Relaxed structures from a DFT study of these cases, among others:
- the reaction 1/2 Cl2(g) → Cl(surface) on initially bare Mo(110), after adsorbing 1.2 Cl per nm²
- the reaction Cl(g) → Cl(surface) on initially bare Mo(110), after adsorbing 1.2 Cl per nm²
- the reaction HCl(g) → Cl(surface) + 1/2 H2(g) on initially bare Mo(110), after adsorbing 1.2 Cl per nm²
- the removal of one surface atom as Mo(g) on initially bare Mo(110), after adsorbing 1.2 Cl per nm²
- the removal of one surface atom as Mo(g) on bare Mo(110)
- the reaction 1/2 Cl2(g) → Cl(surface) on initially bare Mo(110), after adsorbing 3.6 Cl per nm²
- the reaction Cl(g) → Cl(surface) on initially bare Mo(110), after adsorbing 3.6 Cl per nm²
- the reaction HCl(g) → Cl(surface) + 1/2 H2(g) on initially bare Mo(110), after adsorbing 3.6 Cl per nm²

They can include metastable forms and reference structures, such as a clean host or a free molecule. Learned potentials proposed many of the starting structures, and made any amorphous part.

The surface at one coverage (ClMo60), relaxed in r2SCAN+rVV10 with the first 24 atoms held:
61
Lattice="10.4275 0 0 -3.7918 8.0437 0 0 0 28" pbc="T T F"
Mo 1.422 0.67 2
Mo 6.636 0.67 2
Mo -0.948 2.011 2
Mo 4.266 2.011 2
Mo 1.896 3.352 2
Mo 7.11 3.352 2
Mo -0.474 4.692 2
Mo 4.74 4.692 2
Mo -2.844 6.033 2
Mo 2.37 6.033 2
Mo 0 7.373 2
Mo 5.214 7.373 2
Mo 0 0 4.223
Mo 5.214 0 4.223
Mo 2.844 1.341 4.223
Mo 8.058 1.341 4.223
Mo 0.474 2.681 4.223
Mo 5.688 2.681 4.223
Mo -1.896 4.022 4.223
Mo 3.318 4.022 4.223
Mo 0.948 5.363 4.223
Mo 6.162 5.363 4.223
Mo -1.422 6.703 4.223
Mo 3.792 6.703 4.223
Mo 1.422 0.673 6.447
Mo 6.635 0.672 6.447
Mo -0.947 2.011 6.443
Mo 1.895 3.353 6.444
Mo -0.476 4.694 6.447
Mo -2.845 6.035 6.444
Mo 2.371 6.032 6.448
Mo 0 7.373 6.443
Mo 5.213 7.372 6.449
Mo 4.266 2.01 6.453
Mo 7.11 3.351 6.453
Mo 4.742 4.687 6.452
Mo 5.207 0.001 8.685
Mo 10.423 0.003 8.675
Mo 2.832 1.325 8.666
Mo 8.06 1.347 8.685
Mo 0.476 2.684 8.679
Mo 5.687 2.682 8.698
Mo -1.875 4.021 8.666
Mo 3.322 4.013 8.7
Mo 0.95 5.368 8.675
Mo 6.166 5.354 8.7
Mo -1.425 6.703 8.679
Mo 3.793 6.701 8.671
Mo 6.668 0.603 10.799
Mo 1.431 0.683 10.79
Mo 4.287 1.98 10.842
Mo 9.464 2.019 10.809
Mo 7.12 3.313 10.842
Mo 1.887 3.352 10.787
Mo -0.489 4.693 10.789
Mo 4.71 4.757 10.847
Mo -2.837 6.042 10.785
Mo 2.368 6.021 10.811
Mo 0.004 7.391 10.808
Mo 5.225 7.368 10.812
Cl 5.395 3.31 12.756

The surface at one coverage (Cl3Mo60), relaxed in r2SCAN+rVV10 with the first 24 atoms held:
63
Lattice="10.4275 0 0 -3.7918 8.0437 0 0 0 28" pbc="T T F"
Mo 1.422 0.67 2
Mo 6.636 0.67 2
Mo -0.948 2.011 2
Mo 4.266 2.011 2
Mo 1.896 3.352 2
Mo 7.11 3.352 2
Mo -0.474 4.692 2
Mo 4.74 4.692 2
Mo -2.844 6.033 2
Mo 2.37 6.033 2
Mo 0 7.373 2
Mo 5.214 7.373 2
Mo 0 0 4.223
Mo 5.214 0 4.223
Mo 2.844 1.341 4.223
Mo 8.058 1.341 4.223
Mo 0.474 2.681 4.223
Mo 5.688 2.681 4.223
Mo -1.896 4.022 4.223
Mo 3.318 4.022 4.223
Mo 0.948 5.363 4.223
Mo 6.162 5.363 4.223
Mo -1.422 6.703 4.223
Mo 3.792 6.703 4.223
Mo 1.418 0.671 6.448
Mo 6.639 0.668 6.447
Mo -0.95 2.015 6.444
Mo 1.9 3.345 6.447
Mo -0.474 4.692 6.445
Mo 4.739 4.697 6.447
Mo -2.842 6.033 6.441
Mo 2.369 6.031 6.448
Mo 0 7.374 6.443
Mo 4.268 2.008 6.453
Mo 7.105 3.356 6.453
Mo 5.215 7.374 6.45
Mo 2.849 1.347 8.689
Mo 8.059 1.338 8.683
Mo 0.475 2.665 8.692
Mo 5.707 2.685 8.671
Mo -1.905 4.04 8.686
Mo 3.295 4.014 8.685
Mo 0.937 5.341 8.653
Mo 6.16 5.369 8.691
Mo -1.415 6.721 8.669
Mo 3.785 6.702 8.686
Mo -3.778 8.029 8.654
Mo 1.435 8.035 8.693
Mo 1.432 0.611 10.845
Mo 4.266 1.945 10.83
Mo -0.952 2.034 10.782
Mo 7.141 3.29 10.842
Mo 1.883 3.438 10.849
Mo -0.461 4.686 10.782
Mo 4.783 4.678 10.795
Mo 0.016 7.292 10.769
Mo 5.192 7.415 10.811
Mo 6.572 0.746 10.863
Mo 2.422 5.977 10.866
Mo 7.542 6.107 10.863
Cl 2.552 1.97 12.748
Cl 6.473 4.729 12.765
Cl 3.472 7.339 12.768

The surface at one coverage (Cl4Mo60), relaxed in r2SCAN+rVV10 with the first 24 atoms held:
64
Lattice="10.4275 0 0 -3.7918 8.0437 0 0 0 28" pbc="T T F"
Mo 1.422 0.67 2
Mo 6.636 0.67 2
Mo -0.948 2.011 2
Mo 4.266 2.011 2
Mo 1.896 3.352 2
Mo 7.11 3.352 2
Mo -0.474 4.692 2
Mo 4.74 4.692 2
Mo -2.844 6.033 2
Mo 2.37 6.033 2
Mo 0 7.373 2
Mo 5.214 7.373 2
Mo 0 0 4.223
Mo 5.214 0 4.223
Mo 2.844 1.341 4.223
Mo 8.058 1.341 4.223
Mo 0.474 2.681 4.223
Mo 5.688 2.681 4.223
Mo -1.896 4.022 4.223
Mo 3.318 4.022 4.223
Mo 0.948 5.363 4.223
Mo 6.162 5.363 4.223
Mo -1.422 6.703 4.223
Mo 3.792 6.703 4.223
Mo 1.424 0.668 6.448
Mo 6.635 0.667 6.446
Mo -0.945 2.013 6.448
Mo 4.264 2.012 6.443
Mo 7.113 3.347 6.446
Mo 1.892 3.351 6.448
Mo -0.476 4.697 6.449
Mo 4.742 4.69 6.445
Mo 2.371 6.027 6.446
Mo 5.214 7.376 6.444
Mo -2.846 6.037 6.451
Mo -0.002 7.377 6.45
Mo 10.412 0.008 8.688
Mo 8.052 1.338 8.682
Mo 2.847 1.356 8.688
Mo 0.483 2.664 8.66
Mo 5.712 2.691 8.669
Mo -1.888 4.017 8.682
Mo 3.325 4.025 8.681
Mo 0.946 5.354 8.683
Mo 6.181 5.363 8.666
Mo -1.435 6.732 8.711
Mo 3.768 6.69 8.668
Mo 1.41 8.029 8.666
Mo 6.707 0.62 10.827
Mo -0.952 2.049 10.827
Mo 4.253 1.969 10.778
Mo 1.868 3.378 10.827
Mo 4.733 4.605 10.826
Mo -0.488 4.723 10.799
Mo 7.604 5.961 10.829
Mo 0.041 7.312 10.83
Mo 5.255 7.359 10.779
Mo 1.371 0.78 10.942
Mo 7.04 3.415 10.851
Mo 2.365 6.126 10.851
Cl 3.257 0.74 12.763
Cl 7.731 1.974 12.762
Cl 3.04 4.678 12.761
Cl 6.835 7.34 12.762

The surface at one coverage (Cl4Mo60), relaxed in r2SCAN+rVV10 with the first 24 atoms held:
64
Lattice="10.4275 0 0 -3.7918 8.0437 0 0 0 28" pbc="T T F"
Mo 1.422 0.67 2
Mo 6.636 0.67 2
Mo -0.948 2.011 2
Mo 4.266 2.011 2
Mo 1.896 3.352 2
Mo 7.11 3.352 2
Mo -0.474 4.692 2
Mo 4.74 4.692 2
Mo -2.844 6.033 2
Mo 2.37 6.033 2
Mo 0 7.373 2
Mo 5.214 7.373 2
Mo 0 0 4.223
Mo 5.214 0 4.223
Mo 2.844 1.341 4.223
Mo 8.058 1.341 4.223
Mo 0.474 2.681 4.223
Mo 5.688 2.681 4.223
Mo -1.896 4.022 4.223
Mo 3.318 4.022 4.223
Mo 0.948 5.363 4.223
Mo 6.162 5.363 4.223
Mo -1.422 6.703 4.223
Mo 3.792 6.703 4.223
Mo 1.42 0.674 6.446
Mo 6.637 0.667 6.446
Mo 4.27 2.008 6.446
Mo 7.106 3.355 6.446
Mo -0.472 4.689 6.446
Mo 4.738 4.695 6.446
Mo -2.84 6.03 6.446
Mo -0.004 7.377 6.446
Mo 9.477 2.012 6.45
Mo 1.898 3.351 6.45
Mo 2.367 6.034 6.45
Mo 5.216 7.373 6.45
Mo 5.218 0.009 8.687
Mo 2.839 1.332 8.687
Mo 8.066 1.362 8.668
Mo 0.474 2.681 8.695
Mo 5.688 2.681 8.65
Mo -1.891 4.031 8.687
Mo 3.31 4.001 8.668
Mo 0.956 5.384 8.668
Mo 6.157 5.353 8.687
Mo -1.422 6.703 8.65
Mo 3.792 6.703 8.695
Mo 6.628 8.022 8.668
Mo 1.475 0.664 10.841
Mo 6.583 0.677 10.841
Mo 9.497 1.943 10.815
Mo 4.257 2.063 10.82
Mo 7.119 3.3 10.82
Mo 1.879 3.42 10.815
Mo -0.527 4.698 10.841
Mo 4.793 4.686 10.841
Mo 2.387 5.964 10.815
Mo -2.853 6.085 10.82
Mo 0.009 7.322 10.82
Mo 5.196 7.442 10.815
Cl 2.534 1.993 12.766
Cl -1.586 3.37 12.767
Cl 5.851 6.015 12.766
Cl 1.732 7.392 12.767

The surface at one coverage (Cl6Mo60), relaxed in r2SCAN+rVV10 with the first 24 atoms held:
66
Lattice="10.4275 0 0 -3.7918 8.0437 0 0 0 28" pbc="T T F"
Mo 1.422 0.67 2
Mo 6.636 0.67 2
Mo -0.948 2.011 2
Mo 4.266 2.011 2
Mo 1.896 3.352 2
Mo 7.11 3.352 2
Mo -0.474 4.692 2
Mo 4.74 4.692 2
Mo -2.844 6.033 2
Mo 2.37 6.033 2
Mo 0 7.373 2
Mo 5.214 7.373 2
Mo 0 0 4.223
Mo 5.214 0 4.223
Mo 2.844 1.341 4.223
Mo 8.058 1.341 4.223
Mo 0.474 2.681 4.223
Mo 5.688 2.681 4.223
Mo -1.896 4.022 4.223
Mo 3.318 4.022 4.223
Mo 0.948 5.363 4.223
Mo 6.162 5.363 4.223
Mo -1.422 6.703 4.223
Mo 3.792 6.703 4.223
Mo 1.421 0.67 6.436
Mo 4.266 2.01 6.429
Mo 7.111 3.352 6.436
Mo -0.475 4.692 6.436
Mo 2.37 6.032 6.429
Mo 5.215 7.374 6.436
Mo 6.635 0.674 6.455
Mo -0.944 2.002 6.466
Mo 1.893 3.355 6.456
Mo 4.739 4.696 6.455
Mo -2.84 6.024 6.466
Mo -0.002 7.377 6.456
Mo 3.33 3.995 8.641
Mo 1.434 8.017 8.641
Mo 2.842 1.335 8.687
Mo 8.056 1.346 8.673
Mo 0.471 2.687 8.673
Mo 5.693 2.679 8.687
Mo -1.893 4.014 8.71
Mo 0.946 5.357 8.687
Mo 6.16 5.368 8.673
Mo -1.424 6.709 8.673
Mo 3.797 6.701 8.687
Mo -3.788 8.036 8.71
Mo 4.288 1.964 10.747
Mo 2.392 5.986 10.747
Mo 1.405 0.704 10.777
Mo 7.095 3.385 10.778
Mo -0.491 4.726 10.777
Mo 5.199 7.407 10.778
Mo 6.617 0.649 10.91
Mo -0.914 1.94 10.917
Mo 1.927 3.354 10.913
Mo 4.721 4.671 10.91
Mo -2.81 5.961 10.917
Mo 0.031 7.376 10.913
Cl 7.625 2.052 12.788
Cl 3.708 3.195 12.806
Cl 0.202 3.47 12.787
Cl 5.729 6.074 12.788
Cl 1.812 7.217 12.806
Cl -1.694 7.492 12.787

The surface at one coverage (Cl9Mo60), relaxed in r2SCAN+rVV10 with the first 24 atoms held:
69
Lattice="10.4275 0 0 -3.7918 8.0437 0 0 0 28" pbc="T T F"
Mo 1.422 0.67 2
Mo 6.636 0.67 2
Mo -0.948 2.011 2
Mo 4.266 2.011 2
Mo 1.896 3.352 2
Mo 7.11 3.352 2
Mo -0.474 4.692 2
Mo 4.74 4.692 2
Mo -2.844 6.033 2
Mo 2.37 6.033 2
Mo 0 7.373 2
Mo 5.214 7.373 2
Mo 0 0 4.223
Mo 5.214 0 4.223
Mo 2.844 1.341 4.223
Mo 8.058 1.341 4.223
Mo 0.474 2.681 4.223
Mo 5.688 2.681 4.223
Mo -1.896 4.022 4.223
Mo 3.318 4.022 4.223
Mo 0.948 5.363 4.223
Mo 6.162 5.363 4.223
Mo -1.422 6.703 4.223
Mo 3.792 6.703 4.223
Mo 6.635 0.672 6.444
Mo -0.946 2.007 6.424
Mo 1.895 3.354 6.444
Mo 4.742 4.688 6.424
Mo -2.845 6.035 6.444
Mo 0.002 7.369 6.424
Mo 1.421 0.671 6.454
Mo 4.266 2.012 6.454
Mo 7.109 3.352 6.454
Mo -0.474 4.693 6.454
Mo 2.369 6.033 6.454
Mo 5.214 7.374 6.454
Mo 2.847 1.335 8.642
Mo -1.893 4.016 8.642
Mo 3.795 6.697 8.642
Mo -0.002 0.005 8.662
Mo 5.218 0.007 8.69
Mo 8.05 1.342 8.69
Mo 0.478 2.688 8.69
Mo 5.686 2.686 8.662
Mo 3.31 4.024 8.69
Mo 0.946 5.368 8.662
Mo 6.166 5.369 8.69
Mo -1.43 6.704 8.69
Mo 6.64 0.663 10.809
Mo 1.9 3.344 10.808
Mo -2.84 6.025 10.808
Mo 1.437 0.685 10.865
Mo -0.955 2.028 10.879
Mo 4.244 2.007 10.865
Mo 7.125 3.367 10.867
Mo -0.497 4.688 10.866
Mo 4.732 4.71 10.879
Mo 2.385 6.048 10.867
Mo -0.007 7.391 10.879
Mo 5.191 7.369 10.865
Cl 2.537 1.992 12.719
Cl 5.983 2.052 12.671
Cl -2.204 4.674 12.72
Cl 1.244 4.732 12.671
Cl -3.496 7.415 12.67
Cl 3.485 7.356 12.72
Cl 9.477 2.013 13.246
Cl 4.736 4.693 13.246
Cl -0.001 7.372 13.246

The surface at one coverage (Cl12Mo60, net moment 2.4 μB), relaxed in r2SCAN+rVV10 with the first 24 atoms held:
72
Lattice="10.4275 0 0 -3.7918 8.0437 0 0 0 28" pbc="T T F"
Mo 1.422 0.67 2
Mo 6.636 0.67 2
Mo -0.948 2.011 2
Mo 4.266 2.011 2
Mo 1.896 3.352 2
Mo 7.11 3.352 2
Mo -0.474 4.692 2
Mo 4.74 4.692 2
Mo -2.844 6.033 2
Mo 2.37 6.033 2
Mo 0 7.373 2
Mo 5.214 7.373 2
Mo 0 0 4.223
Mo 5.214 0 4.223
Mo 2.844 1.341 4.223
Mo 8.058 1.341 4.223
Mo 0.474 2.681 4.223
Mo 5.688 2.681 4.223
Mo -1.896 4.022 4.223
Mo 3.318 4.022 4.223
Mo 0.948 5.363 4.223
Mo 6.162 5.363 4.223
Mo -1.422 6.703 4.223
Mo 3.792 6.703 4.223
Mo 4.255 2.019 6.433
Mo 9.474 2.002 6.431
Mo 7.107 3.342 6.449
Mo 1.895 3.36 6.441
Mo -0.473 4.678 6.445
Mo 4.749 4.691 6.441
Mo 2.371 6.017 6.438
Mo -2.836 6.051 6.441
Mo 0.006 7.369 6.443
Mo 1.413 0.678 6.451
Mo 6.629 0.672 6.457
Mo 5.21 7.377 6.452
Mo 5.245 0.02 8.631
Mo 2.844 1.304 8.636
Mo -1.865 4.026 8.61
Mo 6.106 5.332 8.644
Mo 10.415 0.011 8.676
Mo 8.1 1.355 8.709
Mo 0.496 2.693 8.748
Mo 5.703 2.664 8.703
Mo 3.328 3.998 8.703
Mo 0.949 5.395 8.676
Mo -1.419 6.691 8.674
Mo 3.789 6.711 8.672
Mo 7.596 5.994 10.645
Mo 2.193 6.047 10.722
Mo 4.052 1.792 10.776
Mo 4.754 4.699 10.831
Mo 1.468 0.595 10.945
Mo 6.825 0.665 10.93
Mo -0.897 2.059 10.856
Mo 1.963 3.369 10.861
Mo 7.191 3.402 10.851
Mo 5.157 7.321 10.891
Mo -0.549 4.686 11.009
Cl 0.983 7.818 11.951
Cl 5.465 3.072 12.538
Cl -1.622 6.594 12.613
Cl -0.262 0.604 12.709
Cl 1.305 4.845 12.744
Cl 2.571 1.906 12.795
Cl 8.763 3.416 12.845
Cl 4.859 5.961 13.021
Cl 7.17 0.694 13.506
Mo 3.199 6.57 14.79
Cl 1.102 7.134 15.443
Cl 3.264 4.395 15.529
Cl 4.684 7.446 16.24
